InAlO3 (R32), +2.25% uniaxial strain along [0001] | LDA | electron effective mass: 0.27 electron masses
ordered GeS0.5Se0.5 (P21/m, no. 11), -0.8% uniaxial strain along [100] | PBEsol | electron effective mass: 0.24 electron masses